Simulation summary

La2YZn2Ga2 (R-3m) by r2SCAN => field gradient Vzz (La) 3.54 ×10²¹ V/m², field gradient's asymmetry (La) 0.00, quadrupole coupling size (La) 17.7 MHz, highest NQR line (La) 3.78 MHz, field gradient Vzz (Y) -1.73 ×10²¹ V/m², field gradient's asymmetry (Y) 0.00
Ra4AcMn3O12 (R-3m) by r²SCAN+U => field gradient Vzz (Ac) -35.4 ×10²¹ V/m², field gradient's asymmetry (Ac) 0.00
Tl2SrCuBr5 (Cmc21) by r²SCAN+rVV10 => field gradient Vzz (Sr) 1.73 ×10²¹ V/m², field gradient's asymmetry (Sr) 0.71, quadrupole coupling size (Sr) 12.7 MHz, highest NQR line (Sr) 2.03 MHz, field gradient Vzz (Cu) 1.79 ×10²¹ V/m², field gradient's asymmetry (Cu) 0.66
Y2MgNi (P4/mmm) by r2SCAN => field gradient Vzz (Ni) 0.50 ×10²¹ V/m², field gradient's asymmetry (Ni) 0.00, quadrupole coupling size (Ni) 1.95 MHz, highest NQR line (Ni) 0.973 MHz
Mg4Pd2Zn3 (P-3m1) by r2SCAN => field gradient Vzz (Pd) -3.63 ×10²¹ V/m², field gradient's asymmetry (Pd) 0.00, quadrupole coupling size (Pd) 57.9 MHz, highest NQR line (Pd) 17.4 MHz
Cs6I3Cl2F (C2/m) by r²SCAN+rVV10 => field gradient Vzz (Cl) -0.87 ×10²¹ V/m², field gradient's asymmetry (Cl) 0.02, quadrupole coupling size (Cl) 1.72 MHz, highest NQR line (Cl) 0.860 MHz, field gradient Vzz (F) 0.32 ×10²¹ V/m², field gradient's asymmetry (F) 0.44
RbYbFeSe3 (Cmcm) by r²SCAN+rVV10 => field gradient Vzz (Rb) 1.75 ×10²¹ V/m², field gradient's asymmetry (Rb) 0.72, quadrupole coupling size (Rb) 5.65 MHz, highest NQR line (Rb) 3.06 MHz, field gradient Vzz (Fe) -6.79 ×10²¹ V/m², field gradient's asymmetry (Fe) 0.44
Zr5Pb3S (P63/mcm) by r2SCAN => field gradient Vzz (Pb) 28.5 ×10²¹ V/m², field gradient's asymmetry (Pb) 0.77, field gradient Vzz (S) -3.01 ×10²¹ V/m², field gradient's asymmetry (S) 0.00, quadrupole coupling size (S) 5.06 MHz, highest NQR line (S) 2.53 MHz
SrAuZn2Sn (I4mm) by r2SCAN => field gradient Vzz (Sr) 3.31 ×10²¹ V/m², field gradient's asymmetry (Sr) 0.00, quadrupole coupling size (Sr) 24.4 MHz, highest NQR line (Sr) 4.06 MHz, field gradient Vzz (Zn) -0.79 ×10²¹ V/m², field gradient's asymmetry (Zn) 0.72
BaMo(AsO4)2 (P-3) by r²SCAN+U => field gradient Vzz (Ba) 9.42 ×10²¹ V/m², field gradient's asymmetry (Ba) 0.00, quadrupole coupling size (Ba) 53.7 MHz, highest NQR line (Ba) 26.9 MHz, field gradient Vzz (Mo) 13.6 ×10²¹ V/m², field gradient's asymmetry (Mo) 0.02
terlinguaite (Hg2OCl) by r2SCAN => field gradient Vzz (O) 7.15 ×10²¹ V/m², field gradient's asymmetry (O) 0.87, quadrupole coupling size (O) 4.43 MHz, highest NQR line (O) 1.20 MHz, field gradient Vzz (Cl) 8.17 ×10²¹ V/m², field gradient's asymmetry (Cl) 0.79
C16H12N4O2S (P-1) by r²SCAN+rVV10 => field gradient Vzz (S) 20.1 ×10²¹ V/m², field gradient's asymmetry (S) 0.03, quadrupole coupling size (S) 33.8 MHz, highest NQR line (S) 16.9 MHz
Cs3Y3HfS8 (R-3m) by r²SCAN+rVV10 => field gradient Vzz (Cs) -16.8 ×10²¹ V/m², field gradient's asymmetry (Cs) 0.37, quadrupole coupling size (Cs) 1.39 MHz, highest NQR line (Cs) 0.294 MHz, field gradient Vzz (Y) 3.25 ×10²¹ V/m², field gradient's asymmetry (Y) 0.31
Na2Au2Si (C2/c) by r2SCAN => field gradient Vzz (Na) 1.06 ×10²¹ V/m², field gradient's asymmetry (Na) 0.94, quadrupole coupling size (Na) 2.66 MHz, highest NQR line (Na) 1.52 MHz, field gradient Vzz (Si) -0.91 ×10²¹ V/m², field gradient's asymmetry (Si) 0.79
Ba2MoF8 (C2/m) by r²SCAN+U => field gradient Vzz (Ba) 11.3 ×10²¹ V/m², field gradient's asymmetry (Ba) 0.06, quadrupole coupling size (Ba) 64.8 MHz, highest NQR line (Ba) 32.4 MHz, field gradient Vzz (Mo) -13.5 ×10²¹ V/m², field gradient's asymmetry (Mo) 0.81
La2Rh3ZnGe4 (P-4m2) by r2SCAN => field gradient Vzz (La) 5.25 ×10²¹ V/m², field gradient's asymmetry (La) 0.76, quadrupole coupling size (La) 26.1 MHz, highest NQR line (La) 5.26 MHz, field gradient Vzz (Zn) -0.77 ×10²¹ V/m², field gradient's asymmetry (Zn) 0.00
Zr4Co3Zn (Pmm2) by r2SCAN => field gradient Vzz (Zn) 6.36 ×10²¹ V/m², field gradient's asymmetry (Zn) 0.20, quadrupole coupling size (Zn) 18.8 MHz, highest NQR line (Zn) 5.59 MHz
Tl4InBr7 (C2/m) by r²SCAN+rVV10 => field gradient Vzz (In) 13.0 ×10²¹ V/m², field gradient's asymmetry (In) 0.21, quadrupole coupling size (In) 244 MHz, highest NQR line (In) 40.4 MHz
Pd4Au3Ga2 (C2/m) by r2SCAN => field gradient Vzz (Ga) 8.25 ×10²¹ V/m², field gradient's asymmetry (Ga) 0.35, quadrupole coupling size (Ga) 34.1 MHz, highest NQR line (Ga) 17.4 MHz
Pd2CuAu6 (C2/m) by r2SCAN => field gradient Vzz (Pd) 0.98 ×10²¹ V/m², field gradient's asymmetry (Pd) 0.18, quadrupole coupling size (Pd) 15.7 MHz, highest NQR line (Pd) 4.68 MHz, field gradient Vzz (Cu) -0.50 ×10²¹ V/m², field gradient's asymmetry (Cu) 0.19
La3PdAl3Ge2 (P-62m) by r2SCAN => field gradient Vzz (Ge) -14.5 ×10²¹ V/m², field gradient's asymmetry (Ge) 0.00, quadrupole coupling size (Ge) 68.6 MHz, highest NQR line (Ge) 11.4 MHz
CuCm2(SO4)2(TeO3)2 (P-1) by r²SCAN+U => field gradient Vzz (Cu) -18.1 ×10²¹ V/m², field gradient's asymmetry (Cu) 0.31, quadrupole coupling size (Cu) 96.4 MHz, highest NQR line (Cu) 49.0 MHz, field gradient Vzz (Te) -48.6 ×10²¹ V/m², field gradient's asymmetry (Te) 0.18
SrNiIO6 (C2) by r2SCAN => field gradient Vzz (Sr) -6.69 ×10²¹ V/m², field gradient's asymmetry (Sr) 0.11, quadrupole coupling size (Sr) 49.3 MHz, highest NQR line (Sr) 8.21 MHz, field gradient Vzz (Ni) -8.60 ×10²¹ V/m², field gradient's asymmetry (Ni) 0.12
ordered In0.5Ga0.5N (Pmc21) by r2SCAN => field gradient Vzz (In) -4.27 ×10²¹ V/m², field gradient's asymmetry (In) 0.79, quadrupole coupling size (In) 79.6 MHz, highest NQR line (In) 12.6 MHz, field gradient Vzz (Ga) -1.91 ×10²¹ V/m², field gradient's asymmetry (Ga) 0.83